Q: What does r2SCAN give for ErRuGa$_3$ in Pm-3m?
A: The volumetric mass density is 9.31 g/cm3, the energy relative to the most stable decomposition products is -9 meV atom⁻¹ and the DOS at the Fermi level is 0.31 per eV per atom.

Q: What does vdW-DF-cx give for Bi$_2$Ge$_3$Se$_6$ in R3m?
A: The volumetric mass density is 6.73 g/cm3, the energy relative to the most stable decomposition products is 45 meV atom⁻¹ and the DOS at the Fermi level is 0.20 per eV per atom.

In experiments on Mn3Ir (L12 (AuCu3 type), Pm-3m), the density is 11070 kg/m³.
Q: What does r2SCAN give for Mn3Ir in P63/mmc?
A: The volumetric mass density is 10.49 g/cm3, the energy relative to the most stable decomposition products is 28 meV atom⁻¹, the cohesive energy per atom is 4.54 eV atom⁻¹ and the DOS at the Fermi level is 0.51 per eV per atom.

Task: estimate the r²SCAN+rVV10 result for CaPbTe$_2$ in P4/mmm.
Answer: volumetric mass density 6.27 g/cm3, energy relative to the most stable decomposition products 8 meV atom⁻¹ and cohesive energy per atom 3.78 eV atom⁻¹

Q: What does r2SCAN give for Er2V2O7 in Fd-3m?
A: The volumetric mass density is 7.44 g/cm3, the energy relative to the most stable decomposition products is 46 meV atom⁻¹ and the DOS at the Fermi level is 0.06 per eV per atom.

Q: What does r2SCAN give for LaMg$_5$Hg$_2$ in Immm?
A: The volumetric mass density is 5.67 g/cm3, the energy relative to the most stable decomposition products is 5 meV atom⁻¹, the cohesive energy per atom is 1.98 eV atom⁻¹ and the DOS at the Fermi level is 0.38 per eV per atom.

Task: estimate the r2SCAN result for B2 ScIr.
Answer: volumetric mass density 11.88 g/cm3, energy relative to the most stable decomposition products -122 meV atom⁻¹, cohesive energy per atom 6.70 eV atom⁻¹ and DOS at the Fermi level 0.19 per eV per atom

Task: estimate the r2SCAN result for Ta$_2$WRe in Fm-3m.
Answer: volumetric mass density 18.45 g/cm3, energy relative to the most stable decomposition products 16 meV atom⁻¹, cohesive energy per atom 8.17 eV atom⁻¹ and DOS at the Fermi level 0.42 per eV per atom

Q: What does r²SCAN+rVV10 give for Rb$_2$AsS$_3$ in C2/m?
A: The volumetric mass density is 2.83 g/cm3, the energy relative to the most stable decomposition products is 48 meV atom⁻¹ and the cohesive energy per atom is 3.25 eV atom⁻¹.

Q: What does r2SCAN give for YSc(BO3)2 in R-3?
A: The volumetric mass density is 3.83 g/cm3, the energy relative to the most stable decomposition products is 11 meV atom⁻¹ and the cohesive energy per atom is 7.07 eV atom⁻¹.

Q: What does r2SCAN give for CsSrPO4 in P21/m?
A: The volumetric mass density is 4.04 g/cm3, the energy relative to the most stable decomposition products is 7 meV atom⁻¹ and the cohesive energy per atom is 5.31 eV atom⁻¹.

In experiments on NaSb (P21/c), the density is 4.03 g/cm³ (X-ray).
Task: estimate the r2SCAN result for NaSb in P21/c.
Answer: volumetric mass density 4.03 g/cm3, energy relative to the most stable decomposition products -29 meV atom⁻¹ and cohesive energy per atom 2.27 eV atom⁻¹